DFT results

We ran AM05 on Zn6Ir (Fm-3m, no. 225) and found that its D(E) averaged from about 0.2 eV below to about 0.2 eV above EF is 0.305 states/eV per atom.
We ran optB88-vdW on GaMo4Ge (P4/mmm, no. 123) and found that its D(E) averaged from about 0.2 eV below to about 0.2 eV above EF is 0.708 states/eV per atom.
We ran rev-vdW-DF2 on Bi3AuCo (P2_1/m, no. 11) ((001) biaxial strain, ε∥ = +2%, ε⊥ = 0) and found that its D(E) averaged from about 0.2 eV below to about 0.2 eV above EF is 0.638 states/eV per atom.
When Heusler SnPd2Sc (Fm-3m, no. 225) (+1% strain applied along the [001] axis) is calculated with DFT-r2SCAN, the D(E) averaged from about 0.2 eV below to about 0.2 eV above EF is 0.449 states/eV per atom, the average Fermi velocity is 5.296 10⁵ m/s, the Drude plasma energy ħω_p averaged over directions is 4.504 eV, the in-plane Drude plasma frequency is 4.459 eV, the c-axis unscreened plasma energy is 4.594 eV and the ⟨ρλ⟩ (orientational average) is 14.13 10⁻¹⁶ Ω m².
When Zr3N2 (R-3m, no. 166) (P = 4.5 GPa) is calculated with revTPSS, the D(E) averaged from about 0.2 eV below to about 0.2 eV above EF is 0.501 states/eV per atom.
When SnInO2 (R-3m, no. 166) is calculated with DFT-r2SCAN, the D(E) averaged from about 0.2 eV below to about 0.2 eV above EF is 0.113 states/eV per atom, the Drude plasma energy ħω_p averaged over directions is 5.778 eV, the in-plane Drude plasma frequency is 6.974 eV, the c-axis unscreened plasma energy is 1.701 eV, the ⟨ρλ⟩ (orientational average) is 19.26 10⁻¹⁶ Ω m² and the ρλ perpendicular to the c-axis is 13.33 10⁻¹⁶ Ω m².
We ran DFT-r2SCAN on Lu3MgC (Pm-3m, no. 221) and found that its D(E) averaged from about 0.2 eV below to about 0.2 eV above EF is 0.938 states/eV per atom.
We ran BEEF-vdW on Cu2Zr3Hf (P4mm, no. 99) and found that its D(E) averaged from about 0.2 eV below to about 0.2 eV above EF is 0.620 states/eV per atom.
When Sc2GeSe (R-3m, no. 166) (under +2.25% shear between [0001] and [1-100]) is calculated with DFT-HSE06, the D(E) averaged from about 0.2 eV below to about 0.2 eV above EF is 0.122 states/eV per atom, the ΔE vs. the undeformed cell is 2.103 meV atom⁻¹ and the τ is 1.447 GPa.
We ran DFT-HSE06 on RhRuFeGe (F-43m, no. 216) and found that its D(E) averaged from about 0.2 eV below to about 0.2 eV above EF is 0.267 states/eV per atom, its near-EF spin polarization is 40.45 %, its G_Hill is 83.77 GPa, its polycrystalline Young's modulus (Hill) is 225.0 GPa, its C11 is 310.8 GPa and its C12 is 202.0 GPa.
When Al2CuCo (Cmme, no. 67) is calculated with WC, the D(E) averaged from about 0.2 eV below to about 0.2 eV above EF is 0.115 states/eV per atom.
We ran DFT-HSE06 on VPd2Pt (P4/mmm) (-2.4% biaxial strain in the (100) plane, other dimensions held) and found that its D(E) averaged from about 0.2 eV below to about 0.2 eV above EF is 0.361 states/eV per atom, its near-EF spin polarization is 35.22 %, its largest local magnetic moment (spin contribution) is 1.615 Bohr magnetons, its ΔE vs. the undeformed cell is 24.95 meV atom⁻¹ and its mean in-plane stress σ∥ (positive = tensile) is -12.13 GPa.
When SnGeS4 (Cmmm, no. 65) is calculated with DFT-r2SCAN, the D(E) averaged from about 0.2 eV below to about 0.2 eV above EF is 0.104 states/eV per atom.
We ran rVV10 on Sn2SSeTe2 (P3m1, no. 156) and found that its D(E) averaged from about 0.2 eV below to about 0.2 eV above EF is 0.460 states/eV per atom, its G_Hill is 8.65 GPa, its polycrystalline Young's modulus (Hill) is 23.46 GPa, its C11 is 57.03 GPa, its C12 is 24.44 GPa and its C13 is 24.39 GPa.
We ran DFT-PBEsol on RuIrLa4Ca4 (I4/mmm, no. 139) ((001) biaxial strain, ε∥ = +1%, ε⊥ = 0) and found that its D(E) averaged from about 0.2 eV below to about 0.2 eV above EF is 0.874 states/eV per atom, its ΔE vs. the undeformed cell is 2.016 meV atom⁻¹ and its mean in-plane stress σ∥ (positive = tensile) is 0.992 GPa.
We ran DFT (LDA) on Al2NbTi (P4/mmm, no. 123) and found that its D(E) averaged from about 0.2 eV below to about 0.2 eV above EF is 0.627 states/eV per atom and its average Fermi velocity is 4.623 10⁵ m/s.